| formula | symmetry | case | theory | remark | result |
|---|---|---|---|---|---|
| non-crystalline In–Ga–Zn oxide with [In]:[Ga]:[Zn] = 5:1:3 | - | In atom (bonded to 5 O; to 6 O without the defect; 2.47 Å from the defect) at an O vacancy (charge +2; the missing O was bonded to 3 In and 1 Zn; nearest metals Zn at 2.1 Å, In at 2.5 Å, In at 2.6 Å, In at 2.8 Å and Zn at 3.1 Å) | r²SCAN | not checked against measurements; a learned potential made the glass; includes a lasting rearrangement of the glass; without the cell's charged background, about 0.2 eV higher per unit of positive charge; with the core hole its sign may differ | initial-state In 1s core-level shift (CLS) from the mean In binding energy in the defect-free film 0.32 eV; In 1s BE shift (initial state only, same atom, defective minus pristine) 0.21 eV |
| amorphous SiO₂ with an orthorhombic Hf₀.₅Zr₀.₅O₂(100) overlayer | - | Zr atom (bonded to 6 O at 2.02 to 2.33 Å; 2.3 Å from the defect's centre; 1.5 Å into the orthorhombic Hf0.5Zr0.5O2 from the interface) at an O vacancy (charge 0; 0.4 Å into the orthorhombic Hf0.5Zr0.5O2 from the interface) in a stack | HSE06 ΔSCF | atoms' shifts narrowly missed their lab check; one small model of the interface; the alloy is an ordered stand-in | ΔE_B(Zr 3d) relative to the same atom in the defect-free system -0.19 eV |
| wurtzite GaN | P63mc | Ca on Ga's site next to Mn on Ga's site, charge +1, spin 1, about Cs symmetry, nucleus: Ga with 4 N at 1.92 to 2.03 Å, 3.2 Å from the atom with the most spin, mean of 2 alike | r2SCAN on HSE06 geometries | - | C_Q(⁶⁹Ga) 24.7 MHz; ∫(ρ↑ − ρ↓) dV over the atom's Voronoi cell 0.009 electrons |
| 3C-carborundum | - | point defect Zn_{Si}, 3C polytype, charge -1, spin 1/2, about C3v symmetry, nucleus: Si with 4 C at 1.88 to 1.89 Å, 3.43 Å from the atom with the most spin, mean of 3 alike | PBEsol on HSE06 geometries | the isotropic part lacks core polarization | ²⁹Si isotropic hf coupling (A_xx + A_yy + A_zz)/3 3.14 MHz; ²⁹Si anisotropic hyperfine parameter b (with A∥ = a + 2b) -0.21 MHz |
| monoclinic HfO2 | P21/c | C on O's site next to Ca on Hf's site, charge 0, spin 1, on the O site with 3 Hf at a mean 2.08 Å, about C1 symmetry, nucleus: O with 1 C at 1.33 Å, 2 Hf at 2.11 to 2.80 Å and 1 Ca at 2.25 Å, 1.33 Å from the atom with the most spin | PBEsol on HSE06 geometries | - | ¹⁷O isotropic hyperfine coupling constant -3.71 MHz; ¹⁷O anisotropic HFCC A_aniso (A∥ = A_iso + 2A_aniso) 11.3 MHz; ¹⁷O quadrupolar coupling constant C_Q -5.59 MHz; ∫(ρ↑ − ρ↓) dV over the atom's Voronoi cell 0.280 electrons |
| subsurface S_i at the Ni-terminated δ-Ni₂Si(100) surface | - | cell axes with b < a < c, 1.9 S/nm², most stable site within the top 2.15 Å | rev-vdW-DF2 | a host atom moved far off its site | lowest of the three vibrational frequencies of S (host atoms fixed) 251 1/cm; ν_mid(S) (middle of 3 modes, fixed host) 284 1/cm; highest of three vibrational eigenfrequencies with only the S atom free to move 292 1/cm |
| AlEt3 adsorbed on hydroxylated wurtzite ZnO(0001), with 5.6 bridging OH per nm² | - | coverage 0.92 per nm², intact | HSE06-D3//r2SCAN+rVV10 | not checked against measurements; the slab has an unscreened polarization field; counts from the monomer, though the vapour can be largely dimers; at best metastable, as a reacted form is lower in r2SCAN+rVV10; a bond of the surface opens | adsorption energy E_ads (negative = exothermic) -2.85 eV |
| gaseous BMe2(NEt2) | - | name: (diethylamino)dimethylborane | G0W0@ωB97X-D3(BJ)//ωB97X-D3(BJ) | - | binding energy of occupied level 13 counted down from the HOMO, degenerate levels counted once 17.1 eV; binding energy of occupied level 14 counted down from the HOMO, degenerate levels counted once 19.7 eV |
| CHCOH/Rh(100) | - | - | detailed balance with unit sticking on optB88-vdW//rev-vdW-DF2 | the same calculation in rev-vdW-DF2 missed its lab check on binding energies | log10 k_des (s⁻¹) at 200 °C -22.5; log10 k_des (s⁻¹) at 300 °C -15.5; log10 k_des (s⁻¹) at 400 °C -10.5 |
| free-standing (010) slab of polar orthorhombic (Pca21) ZrO₂ with 6 cation layers | - | bulk P along [001], HCl surface density of 1 per 27 Å² on each of the two faces | HSE06 on r2SCAN+rVV10 geometries | not checked against measurements; the bare film is only metastable | integral adsorption energy per HCl, starting from the uncovered film (negative for exothermic uptake) -1.861 eV |
| vacant Ge site near the boundary between SiO₂ and a Ge(001) substrate | - | 3.4 Å into Ge from interface 1, 4-fold Ge-coordinated site | TASK | one site in one model; one charge is only metastable; a nearby site is lower; a lower state of another sort isn't counted; not converged with the cell's size; the same calculation in HSE06 missed its lab check | thermodynamic transition level ε(+1/0) relative to the Ge valence band maximum -0.21 eV; thermodynamic transition level ε(0/-1) relative to the Ge valence band maximum -0.20 eV |
| bare RuO2(110) | - | ordered monolayer of the thiol C6H6S (R-SH → RS* + H*, R = phenyl, H* on a surface anion), 3.4 molecules per nm², 2 per cell | rev-vdW-DF2 | this kind of calculation missed its lab check; r2SCAN+rVV10's magnetism here may be an artefact; without spin, though the layer may be magnetic | ML thickness (top atom of uncoated substrate to top atom of film, leaving out H) 4.2 Å |